Computed values

HSE06@PBE run on monoclinic Hf2S3O (space group P21), -2.4% biaxial strain in the (100) plane, other dimensions held finished: computed smallest valence-to-conduction band gap at the same k-point = 2.517 eV
rev-vdW-DF2 run on ZrCo6Ge6 (space group P6/mmm) (remark: doubtful: it includes the strain energy of another functional's geometry) finished: formation energy from the elements = -0.36 eV atom⁻¹
SevenNet-0 (machine-learned potential) run on trigonal CoPtNi (space group P3m1) finished: elastic stiffness constant C44 = 67.84 GPa, Poisson's ratio (Hill) = 0.360, isotropic aggregate V_P = 5.050 km/s, polycrystalline transverse sound velocity = 2.362 km/s, Θ_D (elastic) = 339.1 K
DFT-PBE run on rhombohedral In2NP (space group R3m) finished: density of states N(E) averaged over approximately E_F ± 0.2 eV = 0.123 states/eV per atom
rev-vdW-DF2 run on trigonal Al2Ge2O5 (space group P-3m1) finished: crystal density = 4.612 g/cm^3, mean nearest-neighbour distance = 2.068 angstrom, a = 2.988 angstrom, unit cell dimension c = 13.00 angstrom, Al-site bond length averaged over the 3 nearest neighbours = 1.841 angstrom
rigid-ion Morse (force field) run on rhombohedral Mg2TiZrO6 (space group R3) finished: Hill shear modulus = 70.96 GPa, Hill-averaged Young's modulus = 184.7 GPa, elastic stiffness constant C11 = 305.0 GPa, elastic stiffness constant C12 = 125.8 GPa, elastic stiffness constant C13 = 83.49 GPa, elastic stiffness constant C33 = 225.8 GPa
Stillinger-Weber (force field) run on hexagonal ZnS (space group P63mc), +1.5% biaxial strain in the (0001) plane finished: E_strain = 2.516 meV/atom, mean biaxial stress (tension positive) = 1.370 GPa
HSE06@PBE run on rhombohedral In3GaO6 (space group R3), +0.75% biaxial strain in the (0001) plane finished: computed band gap = 2.88 eV